First-principles data

We ran MACE-MPA-0 (machine-learned potential) on Ge substituting for Si (site 2 of 2) in LaSi2TaO8 (I-4m2) (1 in 6) and found that its substitution energy E_sub is 3.2 eV. When Ga_Si in Ge2N4Si (Imma) (substitution level 1/4) is calculated with rSCAN (remark: doubtful: it includes the strain energy of another functional's geometry), the substitution energy E_sub is 3.5 eV. When Sb_Ge (site 1 of 2) in Ge2STe (Cm) (substitution level 1/18) is calculated with AM05 (remark: doubtful: it includes the strain energy of another functional's geometry), the substitution energy E_sub is 0.6 eV. We ran SevenNet-0 (machine-learned potential) on Fe_Ni in CuNiZn2 (Pmmm) (1-in-8 doping, with -2.4% equibiaxial strain parallel to (010), a {001} plane of the underlying tetragonal lattice) and found that its substitution energy E_sub is 0.8 eV. We ran rev-vdW-DF2 on As_Ge in A15 triniobium germanide (substitution level 1/8) (remark: doubtful: it includes the strain energy of another functional's geometry) and found that its substitution energy E_sub is -0.4 eV. We ran PBEsol on Ce_Si (site 1 of 4) in GeN4Si2 (Pm) (substitution level 1/12) and found that its substitution energy E_sub is 1.9 eV. When Ce_Y in AgCl6Cs2Y (Fm-3m) (substitution level 1/4) is calculated with MACE-MPA-0 (machine-learned potential), the substitution energy E_sub is 0.3 eV. When Cl_O in OsO3 (osmium(VI) oxide) (Pm-3m) (substitution level 1/24) is calculated with SevenNet-0 (machine-learned potential), the substitution energy E_sub is 0.1 eV. When Ti_Ta (6-fold site) in CN2Ta3 (Cm) (substitution level 1/18) is calculated with PBE, the substitution energy E_sub is -0.1 eV. We ran PBE on Mn_Ag in chalcopyrite silver gallium diselenide (substitution level 1/8) and found that its substitution energy E_sub is 0.5 eV. When In_Mo in CMoNTi (P3m1) (substitution level 1/9) is calculated with r²SCAN, the substitution energy E_sub is 1.9 eV. We ran optB86b-vdW on In substituting for Sn in Ti2CSn MAX phase (P63/mmc) (under +1.6% of biaxial strain in the (0001) plane (on the ordered crystal's own axes), 1 in 8) (remark: doubtful: it includes the strain energy of another functional's geometry) and found that its substitution energy E_sub is 0.2 eV. We ran PET-OMat-S+D3(BJ) (machine-learned potential) on Sr_Ba (site 1 of 2) in Ba3HfO9Ti2 (Pmm2) (substitution level 1/6) and found that its substitution energy E_sub is -0.1 eV. When Sb substituting for W in NbWSe4 (P-6m2) (1 in 4) is calculated with PBE+D3(BJ), the substitution energy E_sub is 3.6 eV. When Bi_Si in CrSiTe3 (chromium silicon tritelluride) (R-3) (substitution level 1/6) is calculated with SevenNet-l3i5+D3(BJ) (machine-learned potential), the substitution energy E_sub is 0.4 eV. When B_N in rock-salt zirconium(III) nitride (substitution level 1/27) is calculated with SevenNet-l3i5 (machine-learned potential), the substitution energy E_sub is 1.6 eV. When Hf substituting for Zr in ZrTiMoSi6 (P2) (1 in 4) is calculated with PBEsol, the substitution energy E_sub is 0.1 eV. When W_Ti in HfN2Ti (P-6m2) (substitution level 1/9) is calculated with r²SCAN, the substitution energy E_sub is 3.2 eV. When Si_P in LiZnPS4 (lithium zinc thiophosphate) (I-4) (substitution level 1/5) is calculated with r²SCAN, the substitution energy E_sub is 0.1 eV. We ran PET-OMat-S (machine-learned potential) on Cu_Zn (site 1 of 2) in CdTe3Zn2 (P3m1) (substitution level 1/8) and found that its substitution energy E_sub is 0.9 eV. When O_N (site 5 of 5) in InN5Sc3Y (R3m) (substitution level 1/20) is calculated with PBE, the substitution energy E_sub is -3.0 eV. We ran LDA on As_C (site 2 of 6) in C2SiZr (P3m1) (substitution level 1/24) (remark: doubtful: it includes the strain energy of another functional's geometry) and found that its substitution energy E_sub is 0.4 eV. We ran LDA on As_P in MoP (molybdenum monophosphide) (P3m1) (substitution level 1/18) (remark: doubtful: it includes the strain energy of another functional's geometry) and found that its substitution energy E_sub is 1.1 eV. We ran MACE-MPA-0 (machine-learned potential) on Ag_Mg (site 1 of 4) in GeMg4O8Si (Ima2) (substitution level 1/8) and found that its substitution energy E_sub is 6.3 eV. We ran PBEsol on Si_As in B1 aluminium arsenide (substitution level 1/27) (remark: doubtful) and found that its substitution energy E_sub is 1.2 eV. We ran BLYP on Pb_In in AlIn2P2Sb (I-4m2) (substitution level 1/10) (remark: doubtful: it includes the strain energy of another functional's geometry) and found that its substitution energy E_sub is 1.0 eV. When Ge_Sb (next to 4 Al) in Al3AsGaPSb2 (Pm) (substitution level 1/8) is calculated with r²SCAN (remark: doubtful), the substitution energy E_sub is 1.0 eV. When Ga_Zn in Mg3O4Zn (C2/m) (substitution level 1/4) is calculated with PBE, the substitution energy E_sub is 1.5 eV. When In substituting for Ta in TaWS2Se2 (P-6m2) (1 in 4) is calculated with PBE+D3(BJ), the substitution energy E_sub is 3.9 eV. We ran revTPSS on Mn substituting for Ta in HfTa2C3 (P-3m1) (1 in 8) (remark: doubtful: it includes the strain energy of another functional's geometry) and found that its substitution energy E_sub is 2.9 eV. When Sn_Bi in tetragonal Bi2Pd (doped at 1 in 18, biaxially strained by -1.2% in the (001) plane) is calculated with MACE-MPA-0 (machine-learned potential) (remark: doubtful: it includes the strain energy of another functional's geometry), the substitution energy E_sub is -0.1 eV. We ran PBEsol on Mn_Au in AuNa3S2 (R-3c) (substitution level 1/4) and found that its substitution energy E_sub is 1.4 eV.